Computed values

PBEsol+SOC run on TaRuCu2 (space group I4/mmm, tetragonal) (remark: doubtful: it includes the strain energy of another functional's geometry) finished: enthalpy of formation = -0.1 eV atom⁻¹
DFT-LDA run on KNaTeBr4Cl2 (space group C2, monoclinic) (remark: doubtful: it relaxed to a cell whose proportions differ from the given one's by over 8%) finished: enthalpy of formation = -1.3 eV atom⁻¹
DFT (PBEsol) run on LaAuO3 (space group R-3c, rhombohedral) finished: enthalpy of formation = -1.7 eV atom⁻¹
DFT (r2SCAN) run on Ca2O2Br3 (space group C2/m) finished: enthalpy of formation = -1.9 eV atom⁻¹